Simulation summary

At the r2SCAN+SOC level, a neutral Ti vacancy (next to 6 N) in Ti2W4CN5 in P3m1 (48-atom cell) shows a mean density of states in a window of roughly ±0.4 eV centred on EF of 0.415 states/eV per atom.
At the r²SCAN level, Au₄InSb in #13 shows a mean density of states in a window of roughly ±0.4 eV centred on EF of 0.343 states/eV per atom.
According to r²SCAN, Cd_Al (site 1 of 2) in Al₃Hf₁₂Ti in #123 (1 in every 6 substituted) has a mean density of states in a window of roughly ±0.4 eV centred on EF of 0.914 states/eV per atom.
At the HISS level, Pb substituting for In in In2GaBSb4 in Pmm2 (1 in 8) shows a mean density of states in a window of roughly ±0.4 eV centred on EF of 0.143 states/eV per atom.
At the HSE level, neutral Ru_Ti (site 1 of 3) in Ru₆TaTi₅ in #71 (24-atom supercell) shows a mean density of states in a window of roughly ±0.4 eV centred on EF of 0.344 states/eV per atom.
According to GGA-PBEsol, Zr2TiAl in Fm-3m has a mean density of states in a window of roughly ±0.4 eV centred on EF of 1.253 states/eV per atom, a spin polarisation near the Fermi level of 5.49 % and a maximum local spin moment of 0.972 μB.
At the HSE level, neutral Cᵢ in InNbPt₆ in #123 (32-atom supercell) shows a mean density of states in a window of roughly ±0.4 eV centred on EF of 0.472 states/eV per atom.
At the r²SCAN level, neutral Vac_Cu in Au₂CuSn₃ in #149 (36-atom supercell) shows a mean density of states in a window of roughly ±0.4 eV centred on EF of 0.368 states/eV per atom.
At the MS0 level, AlGa₃La₃ in #2 shows a mean density of states in a window of roughly ±0.4 eV centred on EF of 0.664 states/eV per atom.
At the r2SCAN+SOC level, neutral Ir_Ta in ordered Ta₀.₅Nb₂.₅Ir in #115 (32-atom supercell) shows a mean density of states in a window of roughly ±0.4 eV centred on EF of 0.701 states/eV per atom.
According to GGA-PBEsol, Na_Mo in β-Mn-type Al₂CMo₃ (1 in every 12 substituted) has a mean density of states in a window of roughly ±0.4 eV centred on EF of 0.540 states/eV per atom.
At the SCAN level, neutral Vac_Hf in Hf₃Ni₄Si₂ in #157 (27-atom supercell) shows a mean density of states in a window of roughly ±0.4 eV centred on EF of 0.694 states/eV per atom.